{"formula": "one additional F atom incorporated in an amorphous WSi2 matrix", "case": "in one cell, at the highest saddle of the easiest endless path, with nearby atoms Si 1.76, Si 1.98, W 2.45 Å away", "xc": "DFT-r2SCAN", "remark": "a learned potential made the glass; no mode is imaginary here, as the unstable one also moves the host", "lowest of the three normal-mode frequencies of fluorine in a rigid host [cm-1]": 95, "vibrational wavenumber of F in the frozen host (intermediate of three modes) [cm-1]": 269, "highest of the three local vibrational mode (LVM) frequencies of F in the frozen host [cm-1]": 347}
{"formula": "InGaZnO4", "sg": "P2/m", "case": "Co replacing Ga (Co_Ga), cation-ordered phase, lowest-total-energy configuration at each defect charge", "xc": "DD-r2SCAN", "remark": "the supercell may bias an open shell's anisotropy; not checked against measurements", "minimum principal component of the elastic dipole tensor for q = 0 (positive = expansive) [eV]": -0.3, "intermediate eigenvalue of the elastic dipole tensor in charge state 0 (positive for lattice expansion) [eV]": 0.4, "largest principal value of the elastic dipole tensor in charge state 0 (positive for lattice expansion) [eV]": 1.2}
{"formula": "amorphous Si3N4 with surface densities of 4.3 NH2 and 4.3 NH per nm²", "case": "reaction N-H* + MoCl5 → N-MoCl4* + HCl at a full inhibitor layer of CF3COOH (bound by CF3COOH + NH2* → C2O2F3* + NH3; 3.4 per nm²), less one molecule per cell,, 1.16 nm² supercell", "xc": "r2SCAN+rVV10", "remark": "not checked against measurements; its edge-sharing tetrahedra may be unusually reactive; one patch of a glass that a learned potential made; the slab has a lower form", "TS energy relative to separated reactants [eV]": 0.18, "barrier height measured from the adsorbed state [eV]": 1.30, "change in transition-state energy due to the inhibitor (inhibited − uninhibited, most favorable site on each) [eV]": 1.18, "reaction energy from the separated reactants to the adsorbed products [eV]": -0.03, "E(separated products) − E(separated reactants) [eV]": 0.01}
{"formula": "unsupported 8-cation-layer (101) slab cleaved from ferroelectric o-Hf0.5Zr0.5O2 (Pca21)", "case": "[001] polar axis, alternating Hf/Zr cation planes, OH⁻ adsorption on the positive face and H⁺ adsorption on the negative face, 1 of each per 74 Å² (1×2) cell", "xc": "r2SCAN on r2SCAN+rVV10 geometries", "remark": "not checked against measurements; sensitive to the arrangement of H", "vacuum level difference between the polar faces (positive minus negative) [eV]": -0.70}
{"formula": "the gas-phase dissociative electron attachment e⁻ + CH3Cl → CH3⁻ + Cl", "xc": "PBE0-D3(BJ)//ωB97X-D3(BJ)", "remark": "not checked against measurements", "reaction threshold energy from thermochemistry at 0 K [eV]": 3.61}
{"formula": "CCCHCCHCC adsorbed on the Ru (10-15) facet", "xc": "rev-vdW-DF2", "total net Bader charge summed over the adsorbate atoms [e]": -1.66, "Δφ on adsorption at 1.35 nm² per adsorbate [eV]": -0.23, "maximum harmonic vibrational wavenumber of the adsorbate [cm-1]": 3044}
{"formula": "brookite TiO2 with 1 Be for Ti and 1 O vacancy in 16 formula units", "case": "lowest arrangement found, stress-free", "xc": "r2SCAN+rVV10", "remark": "this method missed its lab check; the rutile cell is partly reconstructed; the rutile cell can't hold a distortion that may lower it; the brookite cell is partly reconstructed; these methods wrongly put other TiO2 phases below rutile; the brookite cell's phonons weren't tested", "total energy with respect to the rutile phase [meV per formula unit]": 2.9}
{"formula": "non-crystalline Ga2O3", "case": "O atom (bonded to 3 Ga; 2.54 Å from the defect) at an O vacancy (charge +2; the missing O was bonded to 3 Ga; nearest metals Ga at 1.7 Å, Ga at 2.0 Å, Ga at 2.0 Å, Ga at 3.0 Å and Ga at 3.5 Å)", "xc": "DFT-r2SCAN", "remark": "not checked against measurements; a learned potential made the glass; includes a lasting rearrangement of the glass; without the cell's charged background, about 0.2 eV higher per unit of positive charge; with the core hole its sign may differ", "initial-state O 1s core-level binding energy shift relative to the O average in the defect-free film [eV]": 0.07, "change in the atom's initial-state O 1s binding energy on introducing the defect [eV]": -0.02}
{"formula": "Si", "case": "interstitial Ge (Ge_i), charge +1, spin 1/2, about C3v symmetry, nucleus: Si with 4 Si at 2.35 to 2.41 Å, 2.97 Å from the atom with the most spin, mean of 3 alike", "xc": "r2SCAN on HSE06 geometries", "remark": "this charge is never the stable one; probably depends on the cell's size", "local spin population from Voronoi analysis [electrons]": 0.015}
{"formula": "zinc-blende GaAs", "sg": "F-43m", "case": "O on As's site, charge +1, no free-carrier scattering", "xc": "r2SCAN + T-matrix and Boltzmann transport", "remark": "this method missed its lab check on dopants that give free carriers; the defect's scattering is probably a little low", "defect density threshold for 10% suppression of κ_ph at room temperature [per cm³]": 6.8e+18, "defect density threshold for 50% suppression of κ_ph at room temperature [per cm³]": 1e+20}
{"formula": "Ge(100)-(2×1) with the dangling bond of each dimer atom saturated by H", "case": "band of the Ge-H stretch of GeH bonded to three Ge (4 modes per cell) at the reacting site before the step Ge-H* + Hf(NMe2)4 → Ge-Hf(NMe2)3* + HNMe2, cell area 1.3 nm²", "xc": "DFT-PBEsol", "remark": "not checked against measurements; rough, from few k-points", "absolute IR intensity A per cell (E ∥ surface, both directions summed) [km/mol]": 150}
{"formula": "ZnO", "case": "complex formed by S replacing O and interstitial Li (S_O–Li_i), charge state +1", "xc": "DFT-r2SCAN", "remark": "such values missed their lab check", "mean initial-state O 1s binding energy shift of 2 atoms at 2.3 Å from the defect centre, relative to the pristine crystal [eV]": 0.60, "mean initial-state O 1s binding energy shift of 2 atoms at 2.7 Å from the defect centre, relative to the pristine crystal [eV]": 0.53, "O 1s binding energy shift relative to defect-free bulk in the initial-state approximation (single atom 3.1 Å from the defect centre) [eV]": 0.61, "O 1s binding energy shift relative to defect-free bulk in the initial-state approximation (single atom 4.0 Å from the defect centre) [eV]": 0.32}
{"formula": "4H-SiC(0001), with one H on each top Si atom", "case": "etch step (*C)3SiH + HF(g) + HF(g) → (*C)3SiF + HF(g) + H2(g) (HF replacing H, with a second HF as the proton's relay), 0.98 nm² cell", "xc": "HSE06-D3(BJ)//r2SCAN+rVV10", "remark": "r2SCAN+rVV10 missed its lab check on barriers; on the hexagonally stacked one of this polytype's two terraces", "barrier height ΔE‡ above the adsorbed pre-reaction complex [eV]": 1.68, "barrier height relative to the separated reactants [eV]": 1.23, "E_a,rev (from adsorbed products) [eV]": 2.70}
{"formula": "Si–Si bond cleavage in the silicon cluster model Si(SiH3)2(OH)-SiH3 by HF2⁻ in the presence of NH4⁺ in aqueous solution", "case": "3 more waters included explicitly, 1 mol dm⁻³ etchant with its components already associated, proceeds associatively", "xc": "ωB97M-V/C-PCM//B3LYP-D4", "remark": "this method missed its lab check; the change with temperature is unreliable", "log10(k_Eyring/s⁻¹) per bond at 80 °C with 1 mol/L pre-associated etchant": -1.7}
{"formula": "NH3 adsorbed on Si-terminated Mo5Si3(110)", "xc": "detailed balance with unit sticking on RPBE//rev-vdW-DF2", "remark": "the same calculation in rev-vdW-DF2 missed its lab check on binding energies", "log10 of the thermal desorption rate constant k_des in s⁻¹ at 200 °C": 11.8, "log10 of the thermal desorption rate constant k_des in s⁻¹ at 300 °C": 12.4, "log10 of the thermal desorption rate constant k_des in s⁻¹ at 400 °C": 12.8}
{"formula": "monoclinic ZrO2", "sg": "P21/c", "case": "C on O's site, charge -1, spin 1/2, on the O site with 4 Zr at a mean 2.21 Å, about C1 symmetry, nucleus: Zr with 6 O at 2.05 to 2.31 Å and 1 C at 2.28 Å, 2.28 Å from the atom with the most spin", "xc": "DD-PBE0 on HSE06 geometries", "remark": "this charge is never the stable one; the isotropic part lacks core polarization", "⁹¹Zr anisotropic hyperfine coupling constant b (A∥ = a + 2b) [MHz]": -18.6}
{"formula": "glassy Si2N2O", "case": "one N2 molecule, energetically preferred site in one glass model, centered 2.38 Å from the nearest atom of the unperturbed network, closest approach N–O at 2.51 Å", "xc": "rev-vdW-DF2 on r2SCAN+rVV10 geometries", "remark": "not checked against measurements; a learned potential made the glass; for the intact gas, which may also react with the glass", "solution energy (relative to the free gas, negative if bound) [eV]": 0.91}
{"formula": "bare Cu(111) slab", "case": "imidazole adsorbed, 0.88 nm² supercell", "xc": "RPBE//r2SCAN+rVV10", "remark": "not checked against measurements", "ΔE_ads for the molecularly adsorbed state (negative = stable) [eV]": -0.07}
{"formula": "BuSH adsorbed on bare Co(0001)", "case": "1.19 intact molecules per nm²", "xc": "r2SCAN+rVV10", "remark": "at best metastable, as a reacted form is lower in r2SCAN+rVV10", "length of the shortest adsorbate-to-surface S-Co bond [angstrom]": 2.19, "largest adsorption-induced change in S-C bond length [angstrom]": 0.030, "largest adsorption-induced change in S-H bond length [angstrom]": 0.015}
{"formula": "interstitial Co atom in amorphous hydrogenated silicon carbonitride, a-SiCN:H, containing 39 at.% H", "case": "charge q = +3, E_F − E_VBM = E_g/2, mean of the per-cell minimum-energy sites", "xc": "DFT-r2SCAN", "remark": "not checked against measurements; the glass is a bond-switching model; charge or spin leaves the guest in some cells; the glass settled further in some cells", "solution energy relative to bulk Co [eV]": 7.42, "solution energy referenced to the isolated Co atom [eV]": 2.80}
{"formula": "electron-attachment-induced SiH3 loss from gas-phase B(SiH3)3 giving B(SiH3)2⁻", "xc": "CCSD(T)//ωB97X-D3(BJ)", "remark": "not checked against measurements", "reaction threshold energy from thermochemistry at 0 K [eV]": 1.86}
{"formula": "gaseous NI3", "case": "name: nitrogen triiodide", "xc": "ωB97X-D3(BJ)", "harmonic vibrational wavenumber (mode 1 of 6, in increasing order) [cm-1]": 112, "harmonic vibrational wavenumber (mode 2 of 6, in increasing order) [cm-1]": 113, "harmonic vibrational wavenumber (mode 3 of 6, in increasing order) [cm-1]": 164, "harmonic vibrational wavenumber (mode 4 of 6, in increasing order) [cm-1]": 355, "harmonic vibrational wavenumber (mode 5 of 6, in increasing order) [cm-1]": 671, "harmonic vibrational wavenumber (mode 6 of 6, in increasing order) [cm-1]": 672}
{"formula": "amorphous In-Ga-Zn oxide (In:Ga:Zn = 1:1:4)", "case": "O atom (neighbours Zn at 1.97 Å (which has 4 O), Ga at 1.98 Å (5 O), Zn at 2.01 Å (4 O), Zn at 2.05 Å (4 O)), defect-free, quenched sample 2, 1 eV broadening, energy scale calibrated to ZnO's measured peak", "xc": "r2SCAN with half a core hole", "remark": "such values missed their lab check; a learned potential made the glass", "leading-edge position of the O K-edge XAS at σ_abs = 0.25 Mb [eV]": 531.97, "E_centroid (O K-edge XAS, 528–548 eV) [eV]": 539.02, "energy of the 1st of 3 peaks in the oxygen K-edge X-ray absorption spectrum [eV]": 534.7, "absorption peak position E_peak at the O K edge (peak 2 of 3) [eV]": 537.7, "photon energy at the 3rd of 3 O K-edge absorption maxima [eV]": 540.4}
{"formula": "the reaction RuCl(CO)* → RuCl* + CO* on Al-terminated RuAl(100) precovered with 5.6 I per nm²", "case": "1.07 nm² cell", "xc": "r2SCAN+rVV10//rev-vdW-DF2", "remark": "the same calculation in rev-vdW-DF2 missed its lab check on clean surfaces' barriers; the surface itself rearranges; the barrier may be too high, as the path starts above the reactants' lowest state; the saddle has no imaginary mode on a rigid slab", "reverse activation energy relative to the separately adsorbed products [eV]": 0.88}